Calculated properties

With HSE (25% exact exchange, 33% in cubic BN) defect energies in mass action, we obtain for a crystal of BP with beryllium doping of 10^19.6 per cm³, thermally annealed at 700 °C following 1100 °C growth at anion share 0.5 under hydrogen at 10^−1 bar a base-10 logarithm of the hole concentration per cm³ of 19.60, a common logarithm of the solubility per cubic centimeter of 18.77 and a dopant supersaturation of 0.467 eV. Calculations on an interstitial hydrogen atom (H_i) in stibnite-type BiSbSe3 with the study of a defect in HSE06 (on r2SCAN+rVV10's structures) yield a HSE06 donor ionization energy of 0.16 eV, an acceptor transition level of the defect above the valence band maximum (HSE06) of 1.19 eV and a HSE06-calculated depth ΔE of the deepest defect level from the closer of Ec and Ev of 0.16 eV. Calculations on lucabindiite (KAs4O6Cl) with HSE06 yield a theoretical band gap of 4.61 eV. Calculations on Li2PtCl6 (P-31m) with vdW-DF-cx yield a density of 3.53 g/cm3 and an energy relative to competing phases of -60 meV atom⁻¹. With PBE, we obtain for tetragonal As4 La1 Rb1 Ru4 (P4/mmm, No. 123) a total magnetic moment per atom of 0.00 μB/atom. With r2SCAN+rVV10, we obtain for tetragonal Te4 Zr5 (110) (I4/m, No. 87) a specific surface energy of 0.68 J/m^2. With r2SCAN+rVV10, we obtain for orthorhombic Br1 N1 Zr1 (001) (Pmmn, No. 59) an ionisation potential from a semi-local functional of 6.72 eV and a CBM depth below vacuum (semi-local functional) of 4.51 eV. Calculations on ThGe(PO4)2 (P-1) (no spin) with r2SCAN yield a ΔEf of -2.67 eV/atom. With r2SCAN+rVV10, we obtain for orthorhombic Gd1 I1 O1 (Pmmn, No. 59) a maximum local magnetic moment of 6.85 μB, a μ_0M_s of 0.00 T and an energy by which FM order is favored over the best competing order of -5 meV per magnetic atom. Calculations on tetragonal Ba1 In1 Li3 O4 (P42/m, No. 84) with r2SCAN yield a ΔEf of -2.12 eV/atom. Experimentally, Cd2 Nb2 O7 (Fd-3m) has a density of 6.28 g/cm³ (cubic, 298 K). Calculations on cubic Cd2 Nb2 O7 (Fd-3m, No. 227) with r2SCAN+rVV10 yield a density of 6.25 g/cm3, an energy relative to competing phases of 13 meV atom⁻¹ and an atomisation energy per atom of 5.68 eV/atom. Calculations on trigonal B1 Ca2 Ir1 (P-3m1, No. 164) with r2SCAN yield a density of 5.74 g/cm3, an energy relative to competing phases of -4 meV atom⁻¹, an atomisation energy per atom of 4.87 eV/atom and a total density of states (TDOS) at EF of 0.45 per eV per atom.